Calculated properties

compound & symmetry & theory & result \\
\hline
U3Np2P2 & C2/m & r²SCAN & Fermi-level density of states g(E$_{F}$) in the presence of SOC 1.41 per eV per atom \\
Sn$_{2}$Pt & Pnnm & r²SCAN & Fermi-level density of states g(E$_{F}$) in the presence of SOC 0.52 per eV per atom \\
Hf2MoZn & P4/mmm & r²SCAN & Fermi-level density of states g(E$_{F}$) in the presence of SOC 0.81 per eV per atom \\
Sc2Bi & P4/nmm & r²SCAN & Fermi-level density of states g(E$_{F}$) in the presence of SOC 0.64 per eV per atom \\
Zr$_{3}$HfSb$_{2}$ & P$\bar{4}$m2 & r²SCAN & Fermi-level density of states g(E$_{F}$) in the presence of SOC 0.59 per eV per atom \\
BiSn$_{12}$Pt$_{4}$ & Im$\bar{3}$ & r²SCAN & Fermi-level density of states g(E$_{F}$) in the presence of SOC 0.54 per eV per atom \\
La2Ir4ZnGe3 & P-4m2 & r²SCAN & Fermi-level density of states g(E$_{F}$) in the presence of SOC 0.59 per eV per atom \\
Ir$_{4}$RhNi & P4/mmm & r²SCAN & Fermi-level density of states g(E$_{F}$) in the presence of SOC 0.95 per eV per atom; atomization energy per atom with SOC 5.90 eV/atom \\
La4SbPTe2 & P2/m & r2SCAN+rVV10 & Fermi-level density of states g(E$_{F}$) in the presence of SOC 0.47 per eV per atom \\
LaSbO & C2/m & r²SCAN & Fermi-level density of states g(E$_{F}$) in the presence of SOC 0.018 per eV per atom \\
IrRhP$_{6}$ & C2/m & r²SCAN & Fermi-level density of states g(E$_{F}$) in the presence of SOC 0.011 per eV per atom; atomization energy per atom with SOC 4.70 eV/atom \\
ScCuTe$_{2}$ & P2/m & r2SCAN+rVV10 & Fermi-level density of states g(E$_{F}$) in the presence of SOC 0.03 per eV per atom \\
Au$_{2}$CuSc & Pmmn & r²SCAN & Fermi-level density of states g(E$_{F}$) in the presence of SOC 0.42 per eV per atom \\
Sn$_{3}$Sc$_{7}$N$_{2}$ & Cmmm & r²SCAN & Fermi-level density of states g(E$_{F}$) in the presence of SOC 0.59 per eV per atom \\
Mn$_{4}$TaMg & F$\bar{4}$3m & r²SCAN & Fermi-level density of states g(E$_{F}$) in the presence of SOC 0.52 per eV per atom; atomization energy per atom with SOC 3.60 eV/atom \\
AuIn7 & Fm-3m & r²SCAN & Fermi-level density of states g(E$_{F}$) in the presence of SOC 0.37 per eV per atom \\